{"formula": "Ir2MnAl", "sg": "P4/mmm", "xc": "r2SCAN", "D_calc [g/cc]": 14.10, "decomposition energy ΔE_d (compound minus competing phases) [meV/atom]": 26, "atomisation energy per atom [eV per atom]": 6.01, "DOS at E_F [per eV per atom]": 0.41}
{"formula": "cesium silver copper oxide (Cs₂AgCuO₂)", "sg": "P2₁/c", "xc": "r2SCAN", "net spin moment [μ_B/atom]": 0.00}
{"formula": "MgB₄C₂N₂", "sg": "P2₁2₁2", "xc": "r2SCAN", "D_calc [g/cc]": 2.27, "decomposition energy ΔE_d (compound minus competing phases) [meV/atom]": 50, "atomisation energy per atom [eV per atom]": 6.39}
{"formula": "thallium nickel chloride (TlNiCl₃)", "sg": "Pm3̄m", "xc": "r2SCAN+U+rVV10", "energy by which FM order is favored over the best competing order [meV per magnetic atom]": -145}